DFT results

| Crystal | Symmetry | Case | Method | Result |
|---|---|---|---|---|
| MgCd₂SeTe₂ | Cm | neutral Te vacancy (site 2 of 4), vs. pure elements, 36 atoms/cell | r2SCAN | formation energy 3.11 eV |
| Be₃ZnTe₄ | P4̄3m | - | PBEsol | shear modulus (Hill average) 35.00 GPa; Young's modulus (Hill average) 87.41 GPa; elastic constant C11 91.20 GPa; elastic constant C12 41.32 GPa; elastic constant C44 43.92 GPa; Poisson's ratio (Hill average) 0.249 |